Simulation summary

Within HSE, H(i) in YAl3N4 (Cm, #8) (ordered alloy) is found to have a nearest-neighbor H-N distance (charge state +1) of 1.02 Å and a nearest-neighbor H-Al distance (charge state -1) of 1.77 Å.